gaseous WHCl3⁺, doublet, cation of: trichlorohydridotungsten | ωB97X-D3(BJ) | minimum Hirshfeld spin population on any Cl atom 0.03 | highest Hirshfeld atomic spin density on any Cl atom 0.14
gaseous IrFCl2⁺, doublet, cation of: dichlorofluoroiridium | ωB97X-D3(BJ) (remark: a ground state's spin is unsure) | minimum Hirshfeld spin population on any Cl atom -0.03 | highest Hirshfeld atomic spin density on any Cl atom 0.18